Within r²SCAN+U (on a learned potential's structures, which DFT didn't relax again where its forces were small, with any size correction from that potential's own relaxations), CuCoO2 (space group C2/m, #12) (remark: here with no correction for the supercell's size) is found to have an Em(V_O) along the lowest-barrier path of 1.21 eV.
ilmenite NiTiO3 (ion: O, by: vacancy, directions: 1) was studied in r²SCAN+U (on a learned potential's structures, which DFT didn't relax again where its forces were small, with any size correction from that potential's own relaxations), where its Em(V_O) along the lowest-barrier path equals 1.00 eV.
Within r²SCAN (on a learned potential's structures, which DFT didn't relax again where its forces were small, with any size correction from that potential's own relaxations), Mg7Ni3O10 (space group Fdd2, #43) (ion: O, by: vacancy, directions: 1) is found to have an Em(V_O) along the lowest-barrier path of 0.65 eV.
MgZn5Ti12O30 (space group P1, #1) was studied in r²SCAN (on a learned potential's structures, which DFT didn't relax again where its forces were small, with any size correction from that potential's own relaxations) (remark: here with no correction for the supercell's size), where its Em(V_O) along the lowest-barrier path equals 0.49 eV.
MgW6O12 (space group R-3, #148) (ion: O, by: vacancy, directions: 1) was studied in r²SCAN (on a learned potential's structures, which DFT didn't relax again where its forces were small, with any size correction from that potential's own relaxations), where its Em(V_O) along the lowest-barrier path equals 1.53 eV.
Zr2O3Se (space group P4/nmm, #129) (ion: O, by: vacancy, directions: 1) was studied in r²SCAN+rVV10 (on a learned potential's structures, which DFT didn't relax again where its forces were small, with any size correction from that potential's own relaxations), where its Em(V_O) along the lowest-barrier path equals 0.28 eV.
Bi(TeO3)I (space group Pnma) (ion: O, by: vacancy, directions: 1) was studied in r²SCAN+D4 (on a learned potential's structures, which DFT didn't relax again where its forces were small, with any size correction from that potential's own relaxations) (remark: here with no correction for the supercell's size), where its Em(V_O) along the lowest-barrier path equals 0.77 eV.
K2NaSbO4 (space group P2/c, #13) (ion: O, by: vacancy, directions: 1) was studied in r²SCAN (on a learned potential's structures, which DFT didn't relax again where its forces were small, with any size correction from that potential's own relaxations) (remark: here with no correction for the supercell's size), where its Em(V_O) along the lowest-barrier path equals 0.34 eV.
Within r²SCAN+U (on a learned potential's structures, which DFT didn't relax again where its forces were small, with any size correction from that potential's own relaxations), Fe4B6O13 (space group I-42m, #121) (ion: O, by: vacancy, directions: 1) (remark: here with no correction for the supercell's size) is found to have an Em(V_O) along the lowest-barrier path of 0.58 eV.
copper metaborate CuB2O4 (ion: O, by: vacancy, directions: 1) was studied in r²SCAN+U (on a learned potential's structures, which DFT didn't relax again where its forces were small, with any size correction from that potential's own relaxations), where its Em(V_O) along the lowest-barrier path equals 1.27 eV.
Mg30ZnFeO32 (space group P4/mmm, #123) was studied in r²SCAN+U (on a learned potential's structures, which DFT didn't relax again where its forces were small, with any size correction from that potential's own relaxations) (remark: here with no correction for the supercell's size), where its Em(V_O) along the lowest-barrier path equals 2.65 eV.
Within r²SCAN (on a learned potential's structures, which DFT didn't relax again where its forces were small, with any size correction from that potential's own relaxations), Bi2O3 (space group P-421c) (ion: O, by: vacancy, directions: 1) is found to have an Em(V_O) along the lowest-barrier path of 0.76 eV.
Within r²SCAN+U (on a learned potential's structures, which DFT didn't relax again where its forces were small, with any size correction from that potential's own relaxations), MgNiSiO4 (space group Imma, #74) (ion: O, by: vacancy, directions: 1) (remark: here with no correction for the supercell's size) is found to have an Em(V_O) along the lowest-barrier path of 1.70 eV.
orthorhombic CaTiO3 (ion: O, by: vacancy, directions: 1) was studied in r²SCAN (on a learned potential's structures, which DFT didn't relax again where its forces were small, with any size correction from that potential's own relaxations) (remark: here with no correction for the supercell's size), where its Em(V_O) along the lowest-barrier path equals 0.39 eV.
MgHfO3 (space group R-3, #148) (ion: O, by: vacancy, directions: 1) was studied in r²SCAN (on a learned potential's structures, which DFT didn't relax again where its forces were small, with any size correction from that potential's own relaxations), where its Em(V_O) along the lowest-barrier path equals 0.90 eV.
MgNiGeO4 (space group Imma, #74) (ion: O, by: vacancy, directions: 1) was studied in r²SCAN+U (on a learned potential's structures, which DFT didn't relax again where its forces were small, with any size correction from that potential's own relaxations), where its Em(V_O) along the lowest-barrier path equals 1.25 eV.
Within r²SCAN (on a learned potential's structures, which DFT didn't relax again where its forces were small, with any size correction from that potential's own relaxations), Sc6IrO12 (space group R-3) (remark: here with no correction for the supercell's size) is found to have an Em(V_O) along the lowest-barrier path of 1.07 eV.
Mg2NiO3 (space group P63/mmc, #194) (ion: O, by: vacancy, directions: 1) was studied in r²SCAN+U (on a learned potential's structures, which DFT didn't relax again where its forces were small, with any size correction from that potential's own relaxations) (remark: here with no correction for the supercell's size), where its Em(V_O) along the lowest-barrier path equals 1.70 eV.
γ-CuMoO4 (space group P-1, #2) was studied in r²SCAN+U (on a learned potential's structures, which DFT didn't relax again where its forces were small, with any size correction from that potential's own relaxations) (remark: here with no correction for the supercell's size), where its Em(V_O) along the lowest-barrier path equals 1.53 eV.
Within r²SCAN+D4 (on a learned potential's structures, which DFT didn't relax again where its forces were small, with any size correction from that potential's own relaxations), Sb(TeO3)Cl (space group Pnma, #62) (remark: here with no correction for the supercell's size) is found to have an Em(V_O) along the lowest-barrier path of 0.66 eV.
Within r²SCAN+U (on a learned potential's structures, which DFT didn't relax again where its forces were small, with any size correction from that potential's own relaxations), NiCoSiO4 (space group Imma, #74) (ion: O, by: vacancy, directions: 1) is found to have an Em(V_O) along the lowest-barrier path of 1.43 eV.
YSn2O3Cl (space group P4/nmm, #129) was studied in r²SCAN+rVV10 (on a learned potential's structures, which DFT didn't relax again where its forces were small, with any size correction from that potential's own relaxations), where its Em(V_O) along the lowest-barrier path equals 0.36 eV.
Mg4NiO5 (space group Fdd2, #43) (ion: O, by: vacancy, directions: 1) was studied in r²SCAN+U (on a learned potential's structures, which DFT didn't relax again where its forces were small, with any size correction from that potential's own relaxations) (remark: here with no correction for the supercell's size), where its Em(V_O) along the lowest-barrier path equals 0.42 eV.
θ-Al2O3 (space group C2/m, #12) (ion: O, by: vacancy, directions: 1) was studied in r²SCAN (on a learned potential's structures, which DFT didn't relax again where its forces were small, with any size correction from that potential's own relaxations), where its Em(V_O) along the lowest-barrier path equals 1.70 eV.
Within r²SCAN+U (on a learned potential's structures, which DFT didn't relax again where its forces were small, with any size correction from that potential's own relaxations), TiGeO4 (space group Pmma, #51) (ion: O, by: vacancy, directions: 1) is found to have an Em(V_O) along the lowest-barrier path of 0.29 eV.